Q: What does DD-RSH-CAM give for Li on Al's site in MgAl2O4 spinel (Fd-3m)?
A: The Li–O nearest-neighbour bond length for charge -1 is 1.91 Å, the displacement of Li from the lattice site in charge state -1 is 0.22 Å, the Li–O nearest-neighbour bond length for charge -2 is 2.08 Å and the displacement of Li from the lattice site in charge state -2 is 0.02 Å.